With r²SCAN, we obtain for a (111) slab of MgO (Fm-3m, no. 225) (17.0 Å thick slab, stepped cut, 5.93 × 5.93 Å surface cell, γ = 60°) (remark: may depend on the slab's thickness; may be a surface state) a depth of the highest filled level below the vacuum level (the lower of its 2 distinct values) of 3.84 eV and a depth of the highest filled level below the vacuum level (the higher of its 2 distinct values) of 6.46 eV.